Simulation summary

Task: estimate the DFT-r2SCAN result for a (0001)-oriented surface of CdI2-type platinic oxide.
Answer: ionisation energy 7.21 eV

Q: What does DFT-r2SCAN give for the (001) surface of KNaBa2B12Se2 in I-4m2?
A: The ionisation energy is 0.99 eV.

Task: estimate the r2SCAN+rVV10 result for a (010)-oriented surface of Ba2Ta2O7 in No. 63.
Answer: ionisation energy 7.21 eV

Task: estimate the r2SCAN+rVV10 result for the (010) surface of CuGaTe2 in Pna21.
Answer: ionisation energy 4.82 eV

Q: What does r2SCAN+rVV10 give for a (110)-oriented surface of caesium sodium bismuth chloride in No. 225?
A: The ionisation energy is 6.67 eV.

Q: What does r2SCAN+rVV10 give for the (001) surface of KAl3As2S2 in I-4m2?
A: The ionisation energy is 2.00 eV.

Experiment gives ZnTe (phase not stated) an ionisation energy of 5.76 eV (photothreshold).
Q: What does r2SCAN+rVV10 give for a (11-20)-oriented surface of wurtzite zinc telluride?
A: The ionisation energy is 5.43 eV.

Q: What does DFT-r2SCAN give for a (10-3)-oriented surface of Be3GePN5 in No. 5?
A: The ionisation energy is 6.01 eV.

Task: estimate the r2SCAN+D4 result for a (100)-oriented surface of GeSiSe3 in No. 14.
Answer: ionisation energy 5.54 eV

Task: estimate the DFT-r2SCAN result for a (001)-oriented surface of Sc4Nb4F27 in No. 2.
Answer: ionisation energy 4.52 eV

Q: What does r2SCAN+rVV10 give for a (100)-oriented surface of PbCdBr4 in No. 13?
A: The ionisation energy is 7.07 eV.

Task: estimate the DFT-r2SCAN result for a (100)-oriented surface of LuAgI4 in No. 13.
Answer: ionisation energy 6.60 eV

Q: What does DFT-r2SCAN give for a (0001)-oriented surface of LiCrTe2 in No. 164?
A: The ionisation energy is 3.15 eV.

Task: estimate the DFT-r2SCAN result for a (011)-oriented surface of Zr3O3N2 in No. 2.
Answer: ionisation energy 5.67 eV

Task: estimate the r2SCAN+rVV10 result for a (10-14)-oriented surface of lithium indium disulfide in No. 166.
Answer: ionisation energy 5.87 eV

Task: estimate the DFT-r2SCAN result for a (121)-oriented surface of CaLaSiO3N in No. 62.
Answer: ionisation energy 4.29 eV